Calculations on the In_{Zn}–Na_{Zn} pair in zincite (zinc monoxide) (charge 0, Cs symmetry, local vibrational mode: the only one, in a phonon gap) with PBEsol at r2SCAN's lattice (remark: its lab check passed, but had no case like this) yield a harmonic wavenumber of 273 cm-1.
With RPBE on rescaled r2SCAN geometries, we obtain for the Ni-B pair (Ni on Cu's site and interstitial B) in Cu [Fm-3m] (108-site supercell, 3.13 Å apart, sharing 3 host neighbours, B beside 6 Cu) (remark: not checked against measurements; the lone B has another site of nearly the same energy; may not be converged with the k-mesh) a binding energy (positive if they attract) of -0.018 eV.
Calculations on the band of the O-H stretch of weakly hydrogen-bonded OH bonded to Si (the higher in wavenumber of 2 such; one mode per cell) at the reacting site after the step Zn-O-H* + HfCl4 → Zn-O-HfCl3* + HCl (earlier: ZnMe2 binds at O-H and loses Me as CH4, then H2O replaces the grafted group's Me with OH, releasing CH4) on SiO2(101) (α-cristobalite, 4.9 single silanols/nm²) (1.6 nm² cell) with DFT (PBEsol) (remark: not checked against measurements; the product may have lower forms; rough, from few k-points) yield an infrared intensity (per cell, summed over both in-plane directions) of 370 km/mol.
With rev-vdW-DF2, we obtain for the reaction CH3CH2I* → CH3CHI* + H* on Rh(111) precovered with 6.0 Cl per nm² (1.01 nm² cell) (remark: not checked against measurements) a reaction energy (each species adsorbed separately) of 0.30 eV.
Calculations on single-layer NbOI2 with the NbOI2 structure (at -1% biaxial strain, uniform polarization reversal at fixed lattice) with DFT (r2SCAN) (remark: not checked against measurements) yield a switching barrier of 5.59 meV per 8-atom cell.
With harmonic transition-state theory on rev-vdW-DF2, we obtain for Ir(acac)(CO)2* → Ir(acac)(CO)* + CO* on Ir(211) with 2.2 Si per nm² preadsorbed (1.82 nm² cell, acac: acetylacetonate) (remark: this method missed its lab check on clean surfaces' barriers; may be too fast, as any rise to the separated fragments isn't counted) a log10 of the forward rate constant in s⁻¹ (200 °C) of 12.3, a log10 of the forward rate constant in s⁻¹ (300 °C) of 12.5, a log10 of the forward rate constant in s⁻¹ (400 °C) of 12.7 and a log10 of the reaction probability per collision from the gas (300 °C) of 0.0.
Calculations on a Nb_{Al} center in Mo3Al [Pm-3n, No. 223] (rich limits set by the pure elements or spontaneous vacancies, ignoring other compounds) with optB86b-vdW on r2SCAN geometries (remark: not checked against measurements) yield a solution energy (Mo-rich, Nb from bulk Nb) of 0.69 eV and a solution energy (Al-rich, Nb from bulk Nb) of 1.60 eV.
With HSE06 ΔSCF on r2SCAN+rVV10 geometries, we obtain for a surface O atom (bonded to H and Hf, and to In of the adsorbate; 0.1 Å above the adsorbate-free surface's top heavy atom) beside the adsorbed product of the step O-H* + InMe3 → O-InMe2* + CH4 on surface-hydroxylated m-HfO2(-111) (2.3 OH_t and 2.3 OH_br per nm²) (coverage 0.76 per nm²) (remark: its lab check passed, but had no case like this; the product may have lower forms) a core-level O 1s binding energy (from the vacuum level of the adsorbate-free surface, calibrated to one measured line) of 536.58 eV and a core-level O 1s binding-energy shift (relative to the substrate's own line) of 1.39 eV.
With DFT (r2SCAN), we obtain for antimony diffusing by the vacancy mechanism in tungsten hemicarbide [P-31m, No. 162] (on W's site, paired with a vacancy of W) (remark: not checked against measurements; the host rearranges differently round the pair and the lone vacancy) a solute-vacancy binding energy (positive if they attract) of 1.96 eV.
With RPBE+D4, we obtain for Mn substituting for Si at the coincidence interface of C54 TiSi2(001) with two sheets of graphene (one solute atom per 0.59 nm², matched at 1:4 surface cells, rotated by 0.1°, graphene strained by -2.8% and -3.4%, with a the shortest axis and c the longest) (remark: not checked against measurements; an idealized interface, with no sites tried inside the graphene) a segregation energy from a substitutional site in bulk TiSi2 (negative if bound) (most stable site) of -2.18 eV.
With r2SCAN+rVV10//rev-vdW-DF2, we obtain for splitting of chemisorbed CH3N(CH3)CH2CH2N into adsorbed CH3N(CH2)CH2CH2N and a hydrogen adatom on Al-terminated Ni2Al3(10-11) (remark: not checked against measurements) a reaction energy (each species adsorbed separately) of -0.67 eV.
With rev-vdW-DF2, we obtain for the surface reaction CNH2_ads → NH2_ads + C_ads at the Al-terminated (100) surface of NiAl a C-N distance in the transition state (breaking bond) of 2.01 Å, a magnitude of the transition state's imaginary frequency (rigid slab) of 372 cm-1, a net Bader charge on the adsorbate in the transition state of -2.50 e and a zero-point correction to the forward barrier of -0.08 eV.
Calculations on gaseous YEt2(OH) (name: diethyl(hydroxo)yttrium) with ωB97X-D3(BJ) yield a zero-point energy of 3.741 eV.
With TASK, we obtain for Ga on Hf's site near the interface of amorphous HfO2 on amorphous InGaZn4O7 (0.4 Å into the amorphous HfO2 from interface 2, at a site bonded to 7 O) (remark: one site in one model; involves a charge at which the stack's own anions bond to each other; the same calculation in HSE06 missed its lab check) a transition level above valence band of amorphous InGaZn4O7 (+1/-1) of 0.50 eV.
With rev-vdW-DF2, we obtain for CCCC(CF)O adsorbed on Al/Cu-terminated η2-CuAl(001) (axes b < c < a) (remark: the surface itself rearranges) a shortest bond from adsorbate C to surface Al of 2.00 Å, a shortest bond from adsorbate O to surface Al of 1.80 Å, a shortest bond from adsorbate C to surface Cu of 2.10 Å, a longest C-C bond length within the adsorbate of 1.47 Å, a C-O bond length within the adsorbate of 1.34 Å and a C-F bond length within the adsorbate of 1.41 Å.
Calculations on the niobium disilicide(0001) surface [P6_222, No. 180] (C40 structure, 19.7 Å slab, relaxed in the 1×1 cell, cut between atomic planes 2.19 Å apart, with Nb and Si outermost on both sides, for the Nb atom 0.06 Å below the outermost atom) with DFT (r2SCAN) (remark: r2SCAN probably overstates the clean faces' magnetism) yield an outward displacement from the bulk site of -0.04 Å, a lateral displacement from the bulk site of 0.00 Å, a Bader charge of 0.80 e and a shortest Nb-Si distance of 2.551 Å.